DFT results

harmonic transition-state theory on optB88-vdW//rev-vdW-DF2 gives CH2NCH2* → CH2NCH* + H* on the Si-terminated tetragonal MoSi2(112) surface (remark: the same calculation in rev-vdW-DF2 missed its lab check on barriers) a log10 of the forward rate constant in s⁻¹ (200 °C) of 1.8, a log10 of the forward rate constant in s⁻¹ (300 °C) of 3.8, a log10 of the forward rate constant in s⁻¹ (400 °C) of 5.2 and a log10 of the backward rate constant in s⁻¹ (300 °C, per site at unit coverages) of 5.3.

harmonic transition-state theory on RPBE//rev-vdW-DF2 gives the reaction Ru(C2H5)Cp(CO)2* + O* → Ru(cyclo[CCHCHCHCH])(C2H5)(CO)2* + OH* on Ru(10-15) a log10 of the forward rate constant in s⁻¹ (200 °C, per site at unit coverages) of -1.6, a log10 of the forward rate constant in s⁻¹ (300 °C, per site at unit coverages) of 0.9, a log10 of the forward rate constant in s⁻¹ (400 °C, per site at unit coverages) of 2.6 and a log10 of the backward rate constant in s⁻¹ (300 °C, per site at unit coverages) of -6.3.

harmonic transition-state theory on RPBE//rev-vdW-DF2 predicts that cyclo[CCCH2CHCHCHCH2CH]_ad + O_ad → cyclo[CCCH2CHCHCCH2CH]_ad + OH_ad on the (111) surface of Rh has a log10 of the forward rate constant in s⁻¹ (200 °C, per site at unit coverages) of -1.7, a log10 of the forward rate constant in s⁻¹ (300 °C, per site at unit coverages) of 1.0, a log10 of the forward rate constant in s⁻¹ (400 °C, per site at unit coverages) of 2.8 and a log10 of the backward rate constant in s⁻¹ (300 °C, per site at unit coverages) of 3.9.

harmonic transition-state theory on rev-vdW-DF2 gives RuCl3(a) → RuCl2(a) + Cl(a) on the (110) face of CsCl-prototype RuSi terminated by both Ru and Si (remark: this method missed its lab check on barriers; the saddle has no imaginary mode on a rigid slab) a log10 of the forward rate constant in s⁻¹ (200 °C) of 9.5, a log10 of the forward rate constant in s⁻¹ (300 °C) of 10.2, a log10 of the forward rate constant in s⁻¹ (400 °C) of 10.6 and a log10 of the backward rate constant in s⁻¹ (300 °C, per site at unit coverages) of 8.0.